- monoclinic CdPb$_{2}$S$_{6}$Sn$_{3}$ (C2/m): DFT (LDA) (remark: doubtful: it includes the strain energy of another functional's geometry) E$_{form}$ -0.55 eV per atom
- CdWN2 (P63/mmc): DFT-HSE06 E$_{form}$ -0.03 eV per atom
- monoclinic Al$_{2}$Fe$_{6}$Ga$_{3}$In (Cm): MS0 (remark: doubtful: it includes the strain energy of another functional's geometry) E$_{form}$ -0.15 eV per atom
- rhombohedral AlMnO$_{6}$Sc$_{2}$ (R3): DFT-PBEsol E$_{form}$ -2.96 eV per atom